First-principles data

SnGeSiN4 (P21/m, monoclinic), substitutional cerium impurity at the tin site (Ce(Sn)), 1 in 4
functional: DFT (PBEsol)
remark: doubtful: it includes the strain energy of another functional's geometry
ΔE_sub: -2.37 eV

Sn2S3Se (Imm2), As substituting for Se, 1 in 4
functional: DFT (PBEsol)
ΔE_sub: 1.53 eV

InS (P63/mmc), Zn substituting for In, 1 in 16
functional: MACE-MPA-0 (machine-learned potential)
remark: doubtful: it includes the strain energy of another functional's geometry
ΔE_sub: 0.51 eV

TaNbN2 (Imm2, orthorhombic), substitutional hafnium impurity at the tantalum site (Hf(Ta)), 1 in 9
functional: DFT (PBEsol)
remark: doubtful: it includes the strain energy of another functional's geometry
ΔE_sub: -0.35 eV

SiGe7 (P3m1, trigonal), substitutional indium impurity at the silicon site (In(Si)), 1 in 4
functional: PET-MAD-S 1.6 (machine-learned potential)
ΔE_sub: 0.37 eV

Ga3Al2As5 (Cm, monoclinic), substitutional zinc impurity at the gallium site (Zn(Ga)) (site 2 of 2), 1 in 9
functional: MACE-MPA-0 (machine-learned potential)
ΔE_sub: 0.44 eV

Al2TaNbO8 (Cm), Zn substituting for Al (site 1 of 2), 1 in 6
functional: SevenNet-0 (machine-learned potential)
ΔE_sub: 5.48 eV

CsLiSO4 (P63), Rb substituting for Cs, 1 in 4
functional: DFT (PBE)
ΔE_sub: 0.02 eV

ThOs2B2 (Fddd), Ba substituting for Th, 1 in 6
functional: MACE-MPA-0 (machine-learned potential)
ΔE_sub: 2.40 eV

YPtBi (F-43m, cubic), substitutional silver impurity at the platinum site (Ag(Pt)), 1 in 8
functional: r2SCAN meta-GGA
remark: doubtful
ΔE_sub: 2.22 eV

Li2TaNbO6 (R3), Zn substituting for Li (site 1 of 2), 1 in 8
functional: SCAN
remark: doubtful: it includes the strain energy of another functional's geometry
ΔE_sub: 3.15 eV

beta-Sn3N4, substitutional carbon impurity at the nitrogen site (C(N)) (site 2 of 2), 1 in 16
functional: DFT (PBE)
ΔE_sub: 2.39 eV

Mg7ZnO8 (Cmmm, orthorhombic), substitutional fluorine impurity at the oxygen site (F(O)) (site 3 of 4), 1 in 16
functional: DFT-LDA
ΔE_sub: 2.50 eV

CaMnAsBi (I-4m2), Ni substituting for Mn, under +3% of biaxial strain in the (001) plane (on the ordered crystal's own axes), 1 in 10
functional: DFT-LDA
remark: doubtful: it includes the strain energy of another functional's geometry
ΔE_sub: -0.28 eV

Zr2TaC2N (I4/mmm, tetragonal), substitutional tungsten impurity at the zirconium site (W(Zr)), 1 in 10
functional: PET-OMat-S (machine-learned potential)
ΔE_sub: 2.19 eV

In7GaAs8 (Pmm2), Se substituting for As (site 5 of 6), 1 in 16
functional: PBEsol+D3(BJ)
remark: doubtful: it includes the strain energy of another functional's geometry
ΔE_sub: 0.00 eV